First-principles data

1. Pd6Zn2B (Fm-3m), (111) surface, 9.1 Å film: r2SCAN meta-GGA workfunction 4.72 eV
2. MoRu2, (0001) film, about 13 Å thick, with Fe for the outermost Ru: PBEsol+SOC workfunction 4.47 eV
3. IrTa, film, in (101) orientation,, about 11 Å thick ({210} on the underlying cubic axes): LDA+SOC workfunction 5.08 eV
4. Cu3Si2(10-11) (R-3m), 9.3 Å film: GGA-PBEsol workfunction 4.63 eV
5. Y2Cr2CSi2 (C2/m), (100) surface, 12.8 Å film: r2SCAN meta-GGA (remark: doubtful) workfunction 3.70 eV
6. AgAlZr2(100) (I4/mmm), 4.3 Å film: GGA-PBEsol workfunction 3.72 eV
7. MoNi5(10-10) (P-62m), 3.8 Å film: DFT-LDA workfunction 5.01 eV
8. NaS2Zr(11-20) (R-3m), 3.6 Å film: r2SCAN+SOC workfunction 3.36 eV
9. MgNiSc(110) (P4/mmm), 9.0 Å film: GGA-PBEsol workfunction 3.66 eV
10. CoIr4(110) (I4/m), 4.2 Å film: HSE06 hybrid DFT (remark: doubtful) workfunction 5.06 eV
11. PtCu2Al (I-4m2), (100) surface, 3.7 Å film: r2SCAN+SOC workfunction 4.60 eV
12. CuInSc(11-20) (P63/mmc), 9.0 Å film: GGA-PBEsol workfunction 4.35 eV
13. CrS8Sb3 (R-3m), 2D sheet, 1 layer: MS0 workfunction 5.44 eV
14. Ru2SiW(110) (P4/mmm), 8.1 Å film: HSE06 hybrid DFT workfunction 4.75 eV
15. Ba2SrAg (Pnma), (100) surface, 4.2 Å film: HSE06 hybrid DFT workfunction 2.32 eV
16. CaGe2Rh2(100) (P4/nmm), 8.4 Å film: HSE06 hybrid DFT workfunction 4.06 eV
17. CrV(110) (Imma), 3.5 Å film: DFT-LDA (remark: doubtful) workfunction 4.10 eV
18. Ir2Nb(001) (I41/amd), 18.0 Å film: r2SCAN meta-GGA workfunction 4.96 eV
19. NbTe2, iron on the niobium site in a sheet, 1 in 12: r2SCAN meta-GGA (remark: doubtful: the cells may be in different spin or electronic states, so their differences needn't come from the stated change) workfunction 5.01 eV
20. AuPt2Sr6(11-20) (P-31m), 11.1 Å film: r2SCAN+SOC workfunction 2.59 eV
21. Hf2MoRu(110) (P4/mmm), 11.4 Å film: r2SCAN meta-GGA workfunction 4.28 eV
22. WPt2 (Immm), (010) surface, 7.9 Å film: GGA-PBEsol workfunction 5.27 eV
23. Cu2Hf(11-20) (P6/mmm), 6.3 Å film: GGA-PBEsol workfunction 4.36 eV
24. As3Se4 (R-3m), 2D sheet, 1 layer: HSE06+D3(BJ) workfunction 4.44 eV
25. FePt2Ta(100) (I4/mmm), 7.7 Å film: rev-vdW-DF2 workfunction 5.04 eV
26. IrMoTi3(001) (Cmcm), 4.4 Å film: GGA-PBEsol workfunction 4.41 eV
27. ZrNb2VN4 (Imm2), (100) surface, 5.9 Å film: GGA-PBEsol workfunction 3.77 eV
28. ScCoC2, (100) film, about 12 Å thick, with Ni for the outermost Co: HSE06 hybrid DFT workfunction 3.53 eV
29. YCo2Si2 (I4/mmm), (100) surface, 9.6 Å film: r2SCAN meta-GGA workfunction 4.25 eV
30. orthorhombic GeNi(001), 11.5 Å film: rev-vdW-DF2 workfunction 4.66 eV
31. IrPTe(010) (Pmn21), 9.8 Å film: HSE06 hybrid DFT (remark: doubtful) workfunction 4.87 eV
32. CNTaW(11-20) (P-6m2), 4.4 Å film: GGA-PBEsol workfunction 4.38 eV